Crystal  Space group  Case  Theory  Remark  Isotropic HFCC of ²⁹Si [MHz]  A_dip(²⁹Si) (A∥ = A_iso + 2A_dip) [MHz]
diamond cubic Si  Fd-3m  Cu(i)–Zn(Si) complex, charge 0, spin 1/2, about Cs symmetry, nucleus: Si with 4 Si at 2.35 to 2.36 Å, 3.81 Å from the atom with the most spin, mean of 2 alike  DD-PBE0 on HSE06 geometries  the isotropic part lacks core polarization  -5.46  -2.38
α-quartz SiO2  P3221  V(Si)–V(O) complex, charge -1, spin 1/2, about C1 symmetry, nucleus: Si with 4 O at 1.59 to 1.65 Å, 1.59 Å from the atom with the most spin  PBEsol on HSE06 geometries  the isotropic part lacks core polarization  20.6  -1.98
4H-SiC  -  C(i)–P(Si) complex, 4H polytype, charge +1, spin 1, on the hexagonal site of Si, about Cs symmetry, nucleus: Si with 4 C at 1.79 to 1.88 Å, 1.79 Å from the atom with the most spin, mean of 2 alike  DFT-HSE06  the isotropic part lacks core polarization  -31.5  -4.36
β-Si3N4  P63/m  Si on N's site next to a vacancy of N, charge +1, spin 1/2, on the N site with 3 Si at a mean 1.73 Å and the N site with 3 Si at a mean 1.74 Å, about C1 symmetry, nucleus: Si with 4 N at 1.72 to 1.73 Å, 2.9 Å from the atom with the most spin  r2SCAN on HSE06 geometries  the isotropic part lacks core polarization  -26.5  -2.22